Simulation summary

A freestanding 1.24-nm-thick (010)-oriented thin film of titanium disilicide (Fddd) (a < b < c, 18 atomic layers thick, both surfaces Si-terminated and cut 0.72 Å above the next Ti layer, ordered N adlayer of 4.9 atoms/nm² on the top surface, transport along [10-1] at 300 K) was studied in RPBE on rescaled r2SCAN geometries (remark: not checked against measurements; partly reconstructed from the ideal cut), where its ballistic conductance per unit width equals 5.59 G₀/nm, its area-specific ballistic conductance G_bal/A equals 0.347 ×10¹⁵ S/m², its Sharvin conductance per unit area relative to the bulk value equals 0.604, its bulk-normalized conductivity (CRTA, same τ as bulk) equals 0.439 and its ballistic conductance normalised by that of the bare film for the same transport direction equals 0.761. the reactant complex of the gas-phase protolysis Ir(CH2CHCHCH2)Cp + HCOOH → Ir(CH2CHCHCH2)(HCOO) + CpH (multiplicity = 1) was studied in PBE0-D3(BJ)//ωB97X-D3(BJ) (remark: not checked against measurements), where its 298 K enthalpy referenced to the isolated reactants equals -40.1 kJ/mol. Within PW6B95-D3(BJ) on a saddle from the learned potential OrbMol-v2, the gas-phase formation of Ti(CH3)F3 and Ga(CH3)2F from TiF4 and Ga(CH3)3 via ligand exchange (remark: not checked against measurements; DFT didn't confirm this saddle) is found to have an electronic energy of the transition state for step 2 of 2 on the singlet pathway relative to the separated reactants of -5.8 kJ/mol. P incorporated on the Se sublattice in zinc-blende ZnSe (net magnetization 0 μB (q = +1), 1 μB (q = 0)) was studied in HISS (remark: one vibration describes it poorly; such barriers missed their lab check, and real ones can be far lower), where its classical electron trapping barrier from configuration-coordinate potential energy curves, defect charge +1 before capture equals 0.02 eV and its classical hole capture barrier at charge 0 from the configuration coordinate diagram equals 0.39 eV. Within HSE06 (relaxed in HSE06), F occupying the oxygen site in amorphous 3:2:1 In-Ga-Zn oxide (parent site O, CN = 4: Ga (1.97 Å), In (2.12, 2.19, 2.22 Å)) (remark: a learned potential made the glass; not checked against measurements; one site in one model) is found to have a Fermi level, counted upwards from the conduction band minimum, at which the ion takes two electrons and parts into a neutral O vacancy and a distant ion (charge +1) of 0.67 eV. Al(CH3CH(CH2)CH3)2(acac) adsorbed on Al/Cu-terminated θ-CuAl2(101) (acac: acetylacetonate) was studied in rev-vdW-DF2 (remark: this method missed its lab check), where its adsorption energy E_ads (negative = bound) equals -1.21 eV and its formation energy (reference phases: Al(s), CH4(g), H2O(g), H2(g)) equals 7.34 eV. Ag diffusing along the Σ11 (113)[1-10] STGB of fcc Cu was studied in DFT-PBEsol (remark: the same calculation in r2SCAN missed its lab check), where its energy change on segregation from the lowest-energy site in bulk Cu (negative if energetically favourable) equals -0.24 eV. Within rev-vdW-DF2, the reaction Ir(acac)3(g) + 3/4 CH3OH(g) → Ir(s) + 3 Hacac(g) + 3/4 CO(g) (Hacac: acetylacetone (enol), acac: acetylacetonate) (remark: this method missed its lab check, putting depositions too far uphill) is found to have a ΔE_elec of reaction of -0.20 eV, a reaction free energy at 200 °C with each gas at 1 bar of -2.17 eV, a reaction free energy at 300 °C with each gas at 1 bar of -2.53 eV and a reaction free energy at 400 °C with each gas at 1 bar of -2.89 eV. the reaction Ru(CH3NC(CH3)NCH2)(Me-amd)* → Ru(Me-amd)* + CH3NC(CH3)NCH2* on Al/Ru-terminated RuAl(110) (Me-amd: N,N'-dimethylacetamidinate) was studied in harmonic transition-state theory on optB88-vdW//rev-vdW-DF2 (remark: the same calculation in rev-vdW-DF2 missed its lab check on barriers; the barrier may be too low, as DFT didn't follow the whole path; the barrier may be far too high, as the path may not begin at the reactant's lowest pose), where its log10 k_fwd (s⁻¹) at 200 °C equals -3.5, its log10 k_fwd (s⁻¹) at 300 °C equals -0.5, its log10 k_fwd (s⁻¹) at 400 °C equals 1.7 and its log₁₀(k_−1/s⁻¹), reverse step, per site with θ = 1 for each reacting adsorbate, T = 300 °C equals -1.7. An ordered monolayer of the phosphonic acid C18H39O3P (R-PO(OH)2 → RPO3H* + H*, R = octadecyl, H* on a surface anion) on bare TiO2(110) in the rutile structure (Γ = 5.23 molecules nm⁻², 2/cell) was studied in rev-vdW-DF2 (remark: not checked against measurements; sensitive to the slab's thickness; not every molecule is bonded to the surface; protons moved, so the layer isn't quite the equation's product), where its reaction energy per molecule relative to the uncoated surface and gas-phase molecules (negative = favorable) equals -3.27 eV and its SAM formation energy per area vs the unfunctionalized surface and gas-phase precursor (favorable when negative) equals -17.1 eV/nm². An In atom (neighbours O at 2.08, 2.11, 2.14, 2.17 and 2.21 Å; nearest metal Zn at 3.00 Å; 2.44 Å from the defect) at an O vacancy (charge +2; the missing O was bonded to 3 In and 1 Zn; nearest metals Zn at 2.2 Å, In at 2.4 Å, In at 2.5 Å, In at 2.6 Å and In at 3.0 Å) in amorphous multicomponent oxide with In, Ga and Zn cations in a mole ratio of 5:1:3 was studied in DFT-r2SCAN (remark: not checked against measurements; a learned potential made the glass; without the cell's charged background, about 0.2 eV higher per unit of positive charge; with the core hole its sign may differ), where its In 1s BE shift (initial state only) vs. mean In BE of the defect-free film equals 0.54 eV and its In 1s BE shift (initial state only, same atom, defective minus pristine) equals 0.41 eV. One impact of a neutral 25 eV Ar atom on initially bare W(110), after adding 14.2 F per nm² (incident along the normal, aimed at a point 0.1 Å from the middle of the widest gap between the top atoms, on a line that passes 1.92 Å from F 1.6 Å above the top and 1.74 Å from F 1.2 Å above the top, slab at 0 K, depths below the host's highest atom, negative above it) was studied in r2SCAN molecular dynamics (remark: one trajectory, not a mean), where its increase in potential energy at t = 132.1 fs equals 10.22 eV. The C–Si complex (C_O–Si_Hf) in monoclinic hafnium oxide (P21/c) (on O bonded to 3 Hf at 2.08 Å on average, magnetization 1 μB per cell at charge +3 and 0 μB per cell at charge +2) was studied in DFT-HSE06 (remark: it has rearranged away from the named sites; such energies were too low in their lab check), where its Eem^vert (e⁻ capture, initial q = +3) equals 1.67 eV and its E_opt (vertical), electron photoionization to the conduction band from charge +2 equals 4.52 eV. An unsupported nanowire of diameter 0.58 nm with its axis along [10-10], made of tantalum disilicide (P6222) (15 atoms/cell, cell formula Ta5Si10, 300 K, I ∥ wire axis) was studied in PBEsol on rescaled r2SCAN geometries (remark: not checked against measurements; partly reconstructed from the ideal cut), where its ballistic conductance Gb with EF shifted by -0.2 eV equals 0.993 G₀, its ballistic conductance Gb with EF shifted by -0.1 eV equals 1.06 G₀, its ballistic conductance Gb with EF shifted by +0.1 eV equals 1.99 G₀ and its ballistic conductance Gb with EF shifted by +0.2 eV equals 2.00 G₀. Within r2SCAN on HSE06 geometries, the Ca–H complex (Ca_Al–H_i) in alpha-alumina (Q = +2, S = 1, ~C1) is found to have a total spin-up minus spin-down population of the Al atoms of -0.03 electrons, a total spin-up minus spin-down population of the Ca atoms of 0.03 electrons, a total spin-up minus spin-down population of the H atoms of 0.00 electrons and a total spin-up minus spin-down population of the O atoms of 2.00 electrons. The reaction C2H5* → C2H5(g) (desorption of a radical) at a surface Al atom on otherwise bare AlAs(110) (with a bare neighbouring As atom, 1.36 nm² surface cell) was studied in r2SCAN+rVV10 (remark: not checked against measurements), where its desorption energy equals 1.26 eV. Within r2SCAN+rVV10, the etch step *GaF + HF(g) → *GaF-F + H (on 1 O), where F is shared with In (HF splitting its H-F bond; once the site has reacted with 1 HF) on clean amorphous InGaZnO4 surface (at a site with one Ga that starts bonded to O at 1.87, O at 1.89, O at 1.90, O at 1.94 and F at 2.20 Å, 1.16 nm² cell) (remark: one patch of a glass that a learned potential made; the product is barely a minimum; the reference surface relaxed to a lower form; charges from the smooth valence density) is found to have a total Bader charge of the gas-derived atoms in the adsorbed product state of -0.09 e. Within rev-vdW-DF2, the reaction Ru(Me-amd)2(CO)2* → Ru(Me-amd)2(CO)* + CO* on Ru(0001) precovered with 1.3 Me-amd per nm² (1.59 nm² cell, Me-amd: N,N'-dimethylacetamidinate) (remark: this method missed its lab check on clean surfaces' barriers; the search may have missed a lower arrangement of the layer; the clean surface was searched harder than the layer) is found to have a coverage-induced shift of the transition-state energy from its clean-surface value, both relative to the gas phase of 0.43 eV. Within RPBE on r2SCAN geometries, Ta impurity in molybdenum phosphide (P-6m2) (element-rich limits at μi = μi(pure element) or where a vacancy formation energy reaches zero, other compounds neglected) (remark: not checked against measurements) is found to have an equilibrium activation energy for diffusion by the interstitial mechanism, relative to its most stable site (Mo-rich limit) of 8.25 eV and an equilibrium activation energy for diffusion by the interstitial mechanism, relative to its most stable site (P-rich limit) of 9.50 eV. Within RPBE on rescaled rev-vdW-DF2 geometries, Zr in place of one Co atom 4.1 Å below the Al/Co-terminated CoAl(110) surface (remark: the same calculation in rev-vdW-DF2 missed its lab check on pure metals) is found to have a formation energy of substitutional Zr on the Co site, referenced to solid Zr and ferromagnetic solid Co of 2.57 eV. Within LDA on r2SCAN+rVV10 geometries, an orthorhombic (Pca2_1) Hf0.5Zr0.5O2(001) ferroelectric capacitor with Mo(110) electrodes at zero bias (8 cation planes thick, ordered alloy, bcc Mo strained to fit the film, abrupt single-domain model, polarization counted from cubic fluorite, with Sr in place of all the outermost cations and 1 O removed for each outermost cation at its top interface, polarized toward the top interface) (remark: the same calculation in HSE06 missed its lab check; the film became distorted at an interface) is found to have an electron Schottky barrier height with polarization pointing away from the interface of 1.60 eV, a Schottky barrier for electrons ΦBn (P toward the contact) of 2.21 eV, a hole Schottky barrier height with polarization pointing away from the interface of 2.42 eV and a Φp (P pointing toward the interface) of 1.81 eV. a zero-bias junction of w-AlN(0001) with Ti-terminated TiN(111) on both sides (8 cation planes thick, rock-salt TiN strained to fit the film, abrupt single-domain model, with 1/3 N added for each outermost cation at its top interface, at the bottom electrode) was studied in PBEsol on r2SCAN+rVV10 geometries (remark: the same calculation in r2SCAN+rVV10 missed its lab check; includes any change in the interface's bonding), where its ΔΦB for electrons (P away from electrode − P toward electrode) equals -0.29 eV. Within DFT-PBEsol, wurtzite AlN with Nd on 4.17% of the cation sites (stress-free, one quasi-random Al46Nd2N48 cell, uniform polarization reversal through the layered hexagonal structure) (remark: the same calculation in r2SCAN+rVV10 missed its lab check; real films switch at far lower fields) is found to have an ideal coercive field from the steepest point of the switching energy profile, forward of 27.8 MV/cm and a theoretical intrinsic coercivity from the steepest slope of the polarization-reversal path, backward of 28.5 MV/cm. the elementary step AlH2(dmap)(ads) → AlH2(ads) + dmap(ads) on Ni2Al3(10-11) with Al termination (dmap: 1-dimethylamino-2-propoxide) was studied in harmonic transition-state theory on optB88-vdW//rev-vdW-DF2 (remark: the same calculation in rev-vdW-DF2 missed its lab check on barriers; the surface itself rearranges; the barrier may be too low, as DFT didn't follow the whole path; DFT didn't follow the whole path), where its log10 k_fwd (s⁻¹) at 200 °C equals -1.7, its log10 k_fwd (s⁻¹) at 300 °C equals 0.9, its log10 k_fwd (s⁻¹) at 400 °C equals 2.7, its log₁₀(k_−1/s⁻¹), reverse step, per site with θ = 1 for each reacting adsorbate, T = 300 °C equals 1.1 and its reactive sticking coefficient at 300 °C (log10) equals 0.0. Within DFT-HSE06, the B–F complex (B_Mg–F_O) in rock-salt magnesium oxide (charge -1, spin 1/2, about Cs symmetry, nucleus: F with 4 Mg at 1.88 to 2.18 Å, part of the defect, 2.55 Å from the atom with the most spin) is found to have a Voronoi spin population of the atom of 0.013 electrons, a l = 0 projected spin population in the atom's PAW sphere of 0.001 electrons and a p-orbital spin population in the atom's PAW sphere of 0.005 electrons. Within DFT-r2SCAN, Cl on O's site next to a vacancy of O in Cu2O (Pn-3m) (in its lowest form at each charge) (remark: not checked against measurements) is found to have a ΔV_rel (q = -1, EF = EV) of -14.3 Å3, a relaxation volume in charge state -1 with the Fermi level at the conduction band minimum of -17.3 Å3, a min. slope of formation energy vs. (001) biaxial tensile strain across orientational variants of the defect, q = -1, EF = VBM of 11 meV/%, a max. slope of formation energy vs. (001) biaxial tensile strain across orientational variants of the defect, q = -1, EF = VBM of 65 meV/%, a strain sensitivity of the defect formation energy under [110] uniaxial tensile stress, signed minimum over orientations (q = -1, Fermi level at VBM) of -49 meV/% and a strain coefficient of the formation energy (tension positive) for uniaxial loading along [110] with free lateral relaxation, most positive over orientations, charge -1, Fermi level at EV of 75 meV/%. An In atom (bonded to 5 O; 3.85 Å from the defect) at an O vacancy (charge +2; the missing O was bonded to 1 In and 2 Ga; nearest metals Ga at 2.6 Å, In at 2.7 Å, In at 2.9 Å, Ga at 2.9 Å and Ga at 3.5 Å) in amorphous indium-gallium oxide (2:1 In:Ga) was studied in HSE06 on r2SCAN geometries (remark: such values missed their lab check, which had only other elements; a learned potential made the glass; includes a lasting rearrangement of the glass), where its indium-115 quadrupolar coupling C_Q equals 118 MHz. An O atom (bonded to 1 In, 1 Ga and 1 Zn; 2.97 Å from the defect) at an O vacancy holding one H (charge +1; as H on metal; the missing O was bonded to 2 In and 2 Zn; nearest metals Zn at 2.0 Å, In at 2.3 Å, In at 2.3 Å, Zn at 3.0 Å and Zn at 3.1 Å) in amorphous In-Ga-Zn oxide (In:Ga:Zn = 2:1:3) was studied in DFT-r2SCAN (remark: not checked against measurements; a learned potential made the glass; without the cell's charged background, about 0.2 eV higher per unit of positive charge; with the core hole its sign may differ), where its O 1s BE shift (initial state only) vs. mean O BE of the defect-free film equals -0.15 eV and its O 1s BE shift (initial state only, same atom, defective minus pristine) equals 0.18 eV. The etch step (*O)SiF3 + HCl(g) → *OH + SiClF3(g) (HCl breaking the last Si-O back bond; once the site has reacted with 2 HF) on α-cristobalite SiO2(101) with 4.9 NH2 per nm² (1.63 nm² cell) was studied in transition-state theory on HSE06-D3(BJ)//r2SCAN+rVV10 (remark: r2SCAN+rVV10 missed its lab check on barriers; a higher saddle may lie on the way; the surface is metastable, as it has a lower form), where its common logarithm of the rate in s⁻¹ per empty site for crossing the barrier from the gas at 1 Torr and 250 °C equals -7.5 and its common logarithm of the rate in s⁻¹ per empty site for crossing the barrier from the gas at 1 Torr and 600 °C equals -3.6. Within DFT (LDA), polar orthorhombic ZrO2 (space group Pca2_1) with 3.12% of the cations replaced by Ge and 3.12% by Ce (stress-free, one Zr30GeCeO64 SQS, homogeneous ferroelectric reversal, oxygen shifting across the cation planes via the Pbcm phase) (remark: the same calculation in r2SCAN+rVV10 missed its lab check; real films switch at far lower fields) is found to have an ideal coercive field from the steepest point of the switching energy profile, forward of 14.4 MV/cm and a theoretical intrinsic coercivity from the steepest slope of the polarization-reversal path, backward of 14.5 MV/cm. Within DFT-HSE06, an extra hydrogen atom in an interstitial position near the Al2O3/SiC(0001) boundary (4H polytype) (4.6 Å into a-Al2O3 from interface 2 (C-face 4H-SiC(000-1)/Al2O3), coordinated by 1 O in charge state +1, by 1 O in charge state -1) (remark: one site in one model; shallow levels aren't counted; includes a wider rearrangement of the stack; involves a charge that breaks a bond of the interface's own; the H stays a proton, with its electrons on the stack's own atoms; its depth differs with its charge) is found to have an equilibrium charge state for EF = E_VBM of 4H-SiC of 1 e and an equilibrium defect charge with EF aligned to the bottom of the conduction band of 4H-SiC of -1 e. An In atom (bonded to 5 O at 2.06 to 2.29 Å) in amorphous In-Ga oxide (In:Ga = 1:2) (defect-free, quenched sample 5) was studied in r2SCAN with semicore states (remark: such values missed their lab check, which had only other elements; a learned potential made the glass), where its indium-115 quadrupolar coupling C_Q equals -261 MHz.